Formula  Case  Method  Remark  Infrared intensity per cell for polarization perpendicular to the surface [km/mol]
amorphous SiO2 with 4.1 OH per nm²  band of the N-C stretch of CH2 bonded to C and N (mixed with the N-C stretch of CH3 bonded to N; one mode per cell) at the reacting site before the step O-H* + (O)2Hf(NEtMe)2* → (O)3Hf(NEtMe)* + HNEtMe (earlier: Hf(NEtMe)4 binds at O-H and loses NEtMe as HNEtMe, then the grafted group loses NEtMe as HNEtMe to another O-H), 1.5 nm² cell  rev-vdW-DF2  not checked against measurements; one small patch, and a learned potential made the glass  1.0